With N12, we obtain for HfZrAg [I4mm] a density of states within about 0.2 eV of the Fermi level of 0.519 states/eV per atom, a mean Fermi velocity of 4.295 10⁵ m/s, a shear modulus (Hill average) of 47.69 GPa, a Young's modulus (Hill average) of 125.3 GPa, an energy relative to the P4/nmm structure of -1.88 meV/atom and a Poisson's ratio (Hill average) of 0.314. Calculations on tetragonal Cl [#139] with vdW-DF3-opt1 yield a density of states within about 0.2 eV of the Fermi level of 0.421 states/eV per atom and a mean Fermi velocity of 11.79 10⁵ m/s. Calculations on ThCr2Si2-type SmCo2P2 (+1.6% [001] uniaxial strain) with GGA-PBEsol yield a density of states within about 0.2 eV of the Fermi level of 2.127 states/eV per atom, a spin polarisation near the Fermi level of 80.28 %, a largest spin moment on one atom of 5.317 μB, an energy relative to the unstrained cell of 1.213 meV/atom and a uniaxial stress, positive in tension of 1.373 GPa. Calculations on trigonal CoNi3Pd2 [#156] with N12 yield a density of states within about 0.2 eV of the Fermi level of 1.443 states/eV per atom, a spin polarisation near the Fermi level of -63.52 % and a largest spin moment on one atom of 1.666 μB. Calculations on orthorhombic Au3In2 [#70] with r²SCAN yield a density of states within about 0.2 eV of the Fermi level of 0.291 states/eV per atom and an energy relative to the P-3m1 structure of 65.74 meV/atom. Calculations on hexagonal HfSe [#194] with r²SCAN yield a density of states within about 0.2 eV of the Fermi level of 0.266 states/eV per atom and a mean Fermi velocity of 5.328 10⁵ m/s. With BEEF-vdW, we obtain for rutile VO2 [#136] (-3% [110] uniaxial strain) a density of states within about 0.2 eV of the Fermi level of 0.542 states/eV per atom, a spin polarisation near the Fermi level of 99.60 % and a largest spin moment on one atom of 1.088 μB. Calculations on tetragonal Ca3Y [#129] with HSE yield a density of states within about 0.2 eV of the Fermi level of 0.875 states/eV per atom. Calculations on SnSe [Pm-3m] (on the lattice of PbSe) with WC yield a density of states within about 0.2 eV of the Fermi level of 0.512 states/eV per atom and a mean Fermi velocity of 6.459 10⁵ m/s. Calculations on cubic MoMnFeZn [#216] with r²SCAN (remark: doubtful) yield a density of states within about 0.2 eV of the Fermi level of 0.454 states/eV per atom, a mean Fermi velocity of 2.522 10⁵ m/s, a spin polarisation near the Fermi level of -29.52 %, a shear modulus (Hill average) of 56.12 GPa, a Young's modulus (Hill average) of 149.2 GPa and an elastic constant C11 of 167.6 GPa. Calculations on tetragonal TiIr with DFT-LDA yield a density of states within about 0.2 eV of the Fermi level of 0.983 states/eV per atom and a mean Fermi velocity of 4.378 10⁵ m/s. With r²SCAN, we obtain for TiPtSn [P63/mmc] a density of states within about 0.2 eV of the Fermi level of 0.780 states/eV per atom. With r²SCAN, we obtain for Nb2VCr [P4/mmm] (on the lattice of Nb2VMo) a density of states within about 0.2 eV of the Fermi level of 1.512 states/eV per atom and a mean Fermi velocity of 3.772 10⁵ m/s. With HSE, we obtain for Hg2SnS2Te [I4/mmm] a density of states within about 0.2 eV of the Fermi level of 0.183 states/eV per atom. With GGA-PBEsol, we obtain for tetragonal V2AuAl [#139] (fixed Ta2AuAl cell) a density of states within about 0.2 eV of the Fermi level of 0.938 states/eV per atom, a mean Fermi velocity of 2.727 10⁵ m/s, a shear modulus (Hill average) of 44.46 GPa, a Young's modulus (Hill average) of 113.3 GPa, an elastic constant C11 of 106.6 GPa and an elastic constant C12 of 82.10 GPa. With SOGGA11, we obtain for monoclinic Ta4Mo3 [#12] (+0.5% equibiaxial strain in (001)) a density of states within about 0.2 eV of the Fermi level of 0.686 states/eV per atom, an energy relative to the unstrained cell of 0.768 meV/atom and a mean in-plane stress, positive in tension of 1.684 GPa. With r²SCAN, we obtain for Hf2Zr2Al3 [P6/mmm] (+2% biaxial strain in the (0001) plane, other dimensions held) a density of states within about 0.2 eV of the Fermi level of 0.439 states/eV per atom, an energy relative to the unstrained cell of 13.18 meV/atom and a mean in-plane stress, positive in tension of 5.301 GPa. With BEEF-vdW, we obtain for TiMnAu6 [C2/m] a density of states within about 0.2 eV of the Fermi level of 0.567 states/eV per atom, a spin polarisation near the Fermi level of -9.28 % and a largest spin moment on one atom of 4.155 μB. With GGA-PBEsol, we obtain for Heusler MnCo2Si (-2.4% equibiaxial strain in (001)) a density of states within about 0.2 eV of the Fermi level of 0.332 states/eV per atom, a mean Fermi velocity of 4.755 10⁵ m/s, a spin polarisation near the Fermi level of 75.46 %, a largest spin moment on one atom of 2.811 μB, an energy relative to the unstrained cell of 12.86 meV/atom and a mean in-plane stress, positive in tension of -7.817 GPa. As measured, unstrained MnCo2Si (L21, Fm-3m) has an ordered moment of 3.6 μB (for Mn). Calculations on tetragonal VSi2 [#139] (fixed VGe2 cell) with r²SCAN yield a density of states within about 0.2 eV of the Fermi level of 0.440 states/eV per atom, a mean Fermi velocity of 4.908 10⁵ m/s, a shear modulus (Hill average) of 98.07 GPa, a Young's modulus (Hill average) of 215.0 GPa, an elastic constant C11 of 157.7 GPa and an elastic constant C12 of 79.35 GPa. Measurements on unstrained VSi2 (P6222) find a shear modulus of 142 GPa and a Young's modulus of 331 GPa. Calculations on monoclinic Nb3W2 [#12] (fixed V3W2 cell) with GGA-PBEsol yield a density of states within about 0.2 eV of the Fermi level of 0.482 states/eV per atom, a shear modulus (Hill average) of 150.2 GPa, a Young's modulus (Hill average) of 404.9 GPa, a Poisson's ratio (Hill average) of 0.347, a longitudinal speed of sound in a polycrystal of 6.475 km/s and a transverse speed of sound in a polycrystal of 3.132 km/s. Calculations on orthorhombic CaMn2Sn2 [#69] (fixed CaAg2Sn2 cell) with r²SCAN yield a density of states within about 0.2 eV of the Fermi level of 0.388 states/eV per atom, a spin polarisation near the Fermi level of 3.08 % and a largest spin moment on one atom of 3.954 μB. With BEEF-vdW, we obtain for tetragonal MnFe2Pt2Pd5 [#123] (fixed MnFe2Pt2Ni5 cell) a density of states within about 0.2 eV of the Fermi level of 0.893 states/eV per atom, a spin polarisation near the Fermi level of -14.58 % and a largest spin moment on one atom of 3.309 μB. Calculations on TaAs [Fm-3m] with GGA-PBEsol yield a density of states within about 0.2 eV of the Fermi level of 0.754 states/eV per atom, a mean Fermi velocity of 6.272 10⁵ m/s, a shear modulus (Hill average) of 47.28 GPa, a Young's modulus (Hill average) of 129.8 GPa, an elastic constant C11 of 402.1 GPa and an elastic constant C12 of 53.52 GPa. Calculations on Ta3NbW2Pt2 [Pmm2] with GGA-PBEsol yield a density of states within about 0.2 eV of the Fermi level of 0.792 states/eV per atom. Calculations on tetragonal Hg2Pt2Ga [#127] with vdW-DF2 yield a density of states within about 0.2 eV of the Fermi level of 0.383 states/eV per atom. With r²SCAN, we obtain for rhombohedral Ca2TaTiO6 [#146] (fixed Ca2TaPbO6 cell) (remark: doubtful: the average over energy may be far from the value at the Fermi level itself, and can even change the other way) a density of states within about 0.2 eV of the Fermi level of 0.377 states/eV per atom. Calculations on Y4PdAu2Zn [R-3m] (-2% uniaxial strain along [11-20]) with HISS yield a density of states within about 0.2 eV of the Fermi level of 0.423 states/eV per atom. Calculations on monoclinic CdHfNbC [#10] with GGA-PBEsol yield a density of states within about 0.2 eV of the Fermi level of 0.566 states/eV per atom, a shear modulus (Hill average) of 71.45 GPa, a Young's modulus (Hill average) of 183.4 GPa, a Poisson's ratio (Hill average) of 0.283, a longitudinal speed of sound in a polycrystal of 4.816 km/s and a transverse speed of sound in a polycrystal of 2.649 km/s. Calculations on tetragonal CaAgTe2 [#123] (fixed CaAgSe2 cell) with BLYP yield a density of states within about 0.2 eV of the Fermi level of 0.405 states/eV per atom and a mean Fermi velocity of 5.967 10⁵ m/s. Calculations on Mn4Fe2GeSi [P-4m2] (-3.6% biaxial strain in the (001) plane) with TM (remark: doubtful) yield a density of states within about 0.2 eV of the Fermi level of 0.392 states/eV per atom, a spin polarisation near the Fermi level of 71.70 % and a largest spin moment on one atom of 2.335 μB. With SCAN+rVV10, we obtain for hexagonal Hf2InP [#194] a density of states within about 0.2 eV of the Fermi level of 0.284 states/eV per atom.